Simulation summary

YF₃(010) slab, reaction Y* + 3 F* + 2 Ga(NMe2)3(g) → Y vacancy + YF(NMe2)2(g) + 2 GaF(NMe2)2(g) at a top Y atom (originally bonded to 8 F), lateral cell area of 1.66 nm²; RPBE//r²SCAN+rVV10 (remark: r2SCAN+rVV10 missed its lab check on which materials etch); overall reaction energy per removed atom 4.59 eV
vacancy-compensated Mg-doped Pca2₁ HfO₂, Mg on 3.12% of cation sites and vacancies on 1.56% of O sites, epitaxially strained to the (001) plane of the polar phase at -2% biaxial strain, in its own lowest-energy orientation, single Hf₃₁MgO₆₃ SQS; r²SCAN+rVV10; average Bader charge of Mg 1.77 e; average Bader charge of Hf 2.73 e; average Bader charge of O -1.37 e
amorphous InGaZnO4 (cooled at 270 K/ps), Ga atom (with a share of the trapped electrons; neighbours O at 1.83, 1.84 and 1.91 Å; nearest metal Ga at 2.45 Å; 1.44 Å from the defect) at an O vacancy (charge 0; the missing O was bonded to 1 In and 2 Ga; nearest metals Ga at 1.4 Å, Ga at 1.5 Å, In at 2.3 Å, In at 3.3 Å and In at 3.7 Å); r2SCAN meta-GGA (remark: such values missed their lab check; a learned potential made the glass; includes a lasting rearrangement of the glass; the sign means little, as η is near 1); ⁷¹Ga C_Q 17.7 MHz; ηQ 0.86
a-Ga-Zn-O (cation ratio Ga:Zn = 1:5), H atom (neighbours Zn at 1.67 Å (which has 3 O), Zn at 1.68 Å (3 O); nearest O at 2.89 and 2.90 Å) at an O vacancy holding one H (charge +1; as H on metal; the missing O was bonded to 4 Zn; nearest metals Zn at 1.7 Å, Zn at 2.1 Å, Zn at 2.8 Å, Zn at 3.2 Å and Zn at 3.6 Å); HSE06 on r²SCAN geometries (remark: such values missed their lab check, which had only other elements; a learned potential made the glass; includes a lasting rearrangement of the glass); ²H C_Q 0.067 MHz; ηQ 0.41
gas-phase dissociative electron attachment e⁻ + GaMeEt → GaMe + C2H5⁻; CCSD(T)//ωB97X-D3(BJ) (remark: not checked against measurements); thermochemical threshold Eth(0 K) 1.41 eV
gas-phase reaction Cr(PF3)4 → Cr(PF3)3 + PF3; CCSD(T)//PBE0-D3(BJ) (remark: a ground state's spin is unsure); bond-breaking enthalpy at 298 K 174.0 kJ/mol
WO₃(001) (monoclinic, clean surface), ordered monolayer of the carboxylic acid C7H6O2 (R-COOH → RCOO* + H*, R = phenyl, H* on a surface anion), molecular coverage 1.84 nm⁻², 1 per periodic cell; r²SCAN+rVV10 on rev-vdW-DF2 geometries (remark: not checked against measurements; protons moved, so the layer isn't quite the equation's product); per-molecule reaction energy ΔEr (from the uncoated surface and gaseous reactant, ΔEr < 0 favorable) -1.53 eV
cubic NbC [Fm-3m, No. 225], copper diffusing by the vacancy mechanism, on the Nb sublattice, in a pair with one Nb vacancy; RPBE on r²SCAN geometries (remark: not checked against measurements; the ideal crystal is unstable in this method); binding energy of the solute–vacancy pair (positive values mean binding) -0.05 eV
chlorinated monoclinic HfO2(-111), with 9.2 Cl per nm², reaction Hf* + 4 Cl* + H(Me2amd)(g) → Hf vacancy + HfCl3(Me2amd)(g) + HCl(g) (Me2amd = N,N'-dimethylacetamidinate) at a top Hf atom (originally bonded to 4 O and 3 Cl), 1.31 nm² cell; RPBE//r²SCAN+rVV10 (remark: r2SCAN+rVV10 missed its lab check on which materials etch; includes the strain of a crowded layer; may include a rearrangement of the surface); overall reaction energy per removed atom -2.20 eV
inward diffusion of C at the Ru(0001) surface, 1.7 C atoms/nm², from its most stable site on the surface to that up to 2.15 Å deep; BEEF-vdW on rescaled rev-vdW-DF2 geometries; overall barrier height excluding zero-point energy 1.53 eV
reaction Mo(N(CH3)2)4* + H* → Mo(N(CH3)2)3* + HN(CH3)2* on Mo(110) precovered with 4.6 H per nm², simulation cell of 1.75 nm² in the surface plane; harmonic transition-state theory on optB88-vdW//rev-vdW-DF2 (remark: the same calculation in rev-vdW-DF2 missed its lab check on clean surfaces' barriers; may be too fast, as any rise to the separated fragments isn't counted); log10 of the forward rate constant in site⁻¹ s⁻¹ at 200 °C and unit coverages -0.9; log10 of the forward rate constant in site⁻¹ s⁻¹ at 300 °C and unit coverages 1.5; log10 of the forward rate constant in site⁻¹ s⁻¹ at 400 °C and unit coverages 3.3
the reaction SiH2Br2* → SiHBr2* + H* on Si-terminated NbSi2(10-12); harmonic transition-state theory on r²SCAN+rVV10//rev-vdW-DF2 (remark: the same calculation in rev-vdW-DF2 missed its lab check on barriers; it probably has a faster way to split); log10 of the reverse rate coefficient in s⁻¹ per surface site at 300 °C, for unit coverages of the reacting species 9.3; log10 of the reactive uptake coefficient per gas-surface collision at T = 300 °C 0.0
cubic Cu [Fm-3m, No. 225], under [110] uniaxial compressive stress; RPBE (remark: past the first instability in r2SCAN); true stress in compression at 20% strain 109.6 GPa; true stress in compression at 22% strain 138.4 GPa; true stress in compression at 24% strain 173.4 GPa; true stress in compression at 26% strain 215.4 GPa; true stress in compression at 28% strain 266.1 GPa; true stress in compression at 30% strain 326.7 GPa
clean (111) surface of iridium, Al atom (bonded to 2 Cl and C, and to 3 Ir of the surface) of intact adsorbed AlMeCl2, adsorbed at an areal density of 0.98/nm²; RPBE ΔSCF on r²SCAN+rVV10 geometries (remark: not checked against measurements); core-level Al 2p3/2 binding-energy shift (relative to Al bonded to C and 2 Cl in gaseous AlMeCl2, after adding the adsorbate-free surface's work function) -2.51 eV
methylated amorphous SiO₂ with 2.8 Si-CH₃/nm² and 1.4 OH/nm² (model of SiOCH), reaction O-H* + Si(OH)(OtBu)3 → O-Si(OtBu)3* + H2O (Si(OH)(OtBu)3 = tris(tert-butoxy)(hydroxy)silane), lateral cell area: 1.45 nm²; r²SCAN+rVV10 (remark: not checked against measurements; one patch of a glass that a learned potential made; the slab may have a lower form); reaction energy from the separated reactants to the adsorbed products -1.04 eV; E(separated products) − E(separated reactants) -0.66 eV; energy required to desorb the gaseous product 0.38 eV
β-Si3N4(0001) with 6.0 OH and 6.0 NH per nm², ordered monolayer of the silanetriol C12H28O3Si (O-H* + R-Si(OH)3 → O-Si(OH)2R* + H2O, R = dodecyl), 4 molecules per nm², 2 per cell; BEEF-vdW on rev-vdW-DF2 geometries (remark: this kind of calculation missed its lab check; such changes were mostly too negative; the silanes aren't cross-linked); vacuum level shift ΔE_vac on coating, excluding band bending -1.61 eV